First-principles data

Cs2Sb3Te6 (C2/m), (010) surface
functional: r²SCAN+rVV10
specific surface energy: 0.2 J/m2